Crystal	Space group	Functional	Volume [Å³ per atom]
SrTl2O2	R-3m, #166	DFT-LDA	19.5
Ga4Si2TeSe	I-4, #82	MS-PBEl	24.7
CdAl4SbAsP2Se	Pm, #6	PET-OMAD-S (machine-learned potential)	23.8
Ca4SnGeTe6	C2/m	MACE-MPA-0 (machine-learned potential)	32.1